Computed values

Q: What does DFT-PBEsol give for the magnesium zinc oxide Mg3Zn4O7 (R3m) ((0001)-plane biaxial strain: +3%)?
A: The volume is 12.3 Å³/atom.

Task: estimate the DFT (r2SCAN) result for LiMgLaPd2 intermetallic (I-4m2) (-0.8% uniaxial deformation along [100]).
Answer: density of states within about 0.2 eV of the Fermi level 0.463 states/eV per atom, energy relative to the unstrained cell 0.278 meV/atom and uniaxial stress, positive in tension -0.494 GPa

Q: What does TM give for the magnesium cadmium zinc telluride MgCd2Zn2Te5 (Imm2)?
A: The calculated smallest direct gap is 1.328 eV.

Task: estimate the DFT-PBEsol result for In4Se3 (R-3m).
Answer: energy of formation -0.38 eV/atom

Task: estimate the MACE-MPA-0 (machine-learned potential) result for La3In2Al intermetallic (P-3m1).
Answer: shear modulus (Hill average) 17.50 GPa, Young's modulus (Hill average) 46.79 GPa, elastic constant C11 80.90 GPa, elastic constant C12 34.13 GPa, elastic constant C13 26.09 GPa and elastic constant C33 94.80 GPa

Q: What does hybrid DFT (HSE06) give for the tungsten indium gallium oxide W2InGaO8 (Imm2) (pressure: 1.5 GPa)?
A: The calculated band gap is 0.00 eV.

Q: What does r2SCAN+SOC give for Hg2SnSiAs4 (I-42m)?
A: The calculated band gap is 0.00 eV.

Q: What does hybrid DFT (HSE06) give for the francium thallium indium chloride Fr2TlInCl6 (Fm-3m)?
A: The lowest optical phonon at the zone centre (negative if imaginary) is -28.09 cm⁻¹.

Task: estimate the PBEsol+SOC result for the vanadium molybdenum fluoride VMoF6 (R-3).
Answer: net moment 0.62 μB/atom

Q: What does DFT (r2SCAN) give for Y2ScAg intermetallic (P4mm) (same cell size and shape as Y2ScZn)?
A: The calculated band gap is 0.00 eV.

Q: What does DFT-PBEsol give for the indium tin bismuth antimonide In4Sn4BiSb3 (P-43m) (remark: doubtful: the cell and its end members may not have kept one structure)?
A: The energy of mixing from InSnBi and InSnSb in the F-43m structure is -0.182 meV/atom.

Q: What does MACE-MPA-0 (machine-learned potential) give for VRuFe4 (F-43m) (remark: without LO-TO splitting)?
A: The top optical phonon is 307 cm-1.